## bilayer of WSiGeN4 (N-Si-N-W-N-Ge-N from the bottom) on WSiGeN4 (N-Ge-N-W-N-Si-N from the bottom) with its upper layer shifted 1/6 of the cell's long diagonal from AbBcBbA AbBcBbA stacking, sites lettered from the bottom, anions in capitals, AbBcBbA BcCaCcB is at 1/3
r²SCAN+rVV10 results
remark: not checked against measurements
energy referenced to the AbBcBbA BcCaCcB stacking configuration: 42.84 meV per unit cell
interlayer gap Δz between the interfacial atomic planes: 3.274 Å
out-of-plane potential difference (top minus bottom, in vacuum): 30.4 mV